DFT results

According to DFT-LDA, BiSe4Ta [#187] ((0001) biaxial strain, ε = +1.5%) has a density of states within about 0.2 eV of the Fermi level of 0.734 states/eV per atom.

According to DFT (PBE), Al3Cu [#194] (lattice parameters set to IrAl3 values) has a density of states within about 0.2 eV of the Fermi level of 0.427 states/eV per atom.

At the revTPSS level, CNNbTa [#160] shows a density of states within about 0.2 eV of the Fermi level of 0.291 states/eV per atom and a mean Fermi velocity of 7.872 10⁵ m/s.

According to DFT (PBEsol), CsI3 [#139] has a density of states within about 0.2 eV of the Fermi level of 1.101 states/eV per atom.